At the r2SCAN+rVV10 level, CsCl-type thallous bromide (Pm-3m) shows a calculated direct band gap of 2.17 eV and a calculated band gap with SOC of 1.42 eV. Experimentally, it has a smallest direct gap of 3.02 eV and a band gap of 2.7 eV (CsCl type, approximate). According to r²SCAN, Ba2PdPtIn4 (Amm2) has an abs. cross section per particle volume (small sphere in water, 400–700 nm) of 22 μm²/μm³ and an abs. cross section per particle volume (small sphere in water, 700–1350 nm) of 6.6 μm²/μm³. At the r²SCAN level, Y<sub>2</sub>Ni<sub>3</sub>RuGa<sub>4</sub> (P-4m2) shows an abs. cross section per particle volume (small sphere in water, 400–700 nm) of 22 μm²/μm³ and an abs. cross section per particle volume (small sphere in water, 700–1350 nm) of 5.1 μm²/μm³. According to r²SCAN, Sr<sub>2</sub>GeO<sub>4</sub> (strontium orthogermanate) (I4/mmm) has a germanium 4s occupation number per atom of 0.6, a normalized first moment of the occupied Ge 4s projected density of states about the VBM of -7.54 eV, a germanium 4p occupation number per atom of 0.9, a normalized first moment of the occupied Ge 4p projected density of states about the VBM of -4.43 eV, an oxygen 2p occupation number per atom of 5.2 and a normalized first moment of the occupied O 2p projected density of states about the VBM of -1.82 eV. According to r2SCAN+U, orthorhombic FeAlO<sub>3</sub> has an elastic stiffness constant C<sub>44</sub> of 92.5 GPa, an elastic stiffness constant C<sub>55</sub> of 75.1 GPa and an elastic stiffness constant C<sub>66</sub> of 110 GPa. At the r²SCAN level, Nd<sub>2</sub>InGe<sub>2</sub> (P4/mbm) shows a L* of 78, a colour parameter a* of 2, a b* value of 1 and a chroma (C*<sub>ab</sub>) of 2. At the r²SCAN level, Yb(OH)<sub>3</sub> (R-3) shows a density-of-states mass of conduction electrons of 18 m₀, a N<sub>c</sub> at 300 K of 1.9e+21 cm⁻³, a separation between the lowest conduction band and the next one of the same spin of 0.05 eV, an opposite-spin CB edge relative to the overall CB minimum of 3.64 eV, a m<sub>h</sub> of 6.3 m₀ and a DOS effective mass m*<sub>DOS</sub> (holes) of 5.7 m₀. According to r²SCAN, CoRh<sub>3</sub>As<sub>4</sub> (Pm) has a modulus of rigidity of 70.6 GPa, a Young's modulus of 185 GPa, a Poisson's ratio of 0.31, a mass density of 9.15 g/cm³, a bulk modulus (K) of 159 GPa and a universal anisotropy factor A<sub>U</sub> of 0.10.